Computed values

hydroxylated α-cristobalite SiO₂(101) with 4.9 single silanols per nm², reaction O-Hf(NEtMe)3* + MeNH2 → O-Hf(NHMe)(NEtMe)2* + HNEtMe (co-reactant's ligand exchange; following O-H* + Hf(NEtMe)4 → O-Hf(NEtMe)3* + HNEtMe; the grafted Hf is bonded to one O and one OH of the surface), surface supercell of 1.63 nm²
functional: HSE06-D3(BJ)//r²SCAN+rVV10
remark: not checked against measurements; includes a rearrangement after desorption; other bonds change too
desorption energy of the gaseous product: -0.48 eV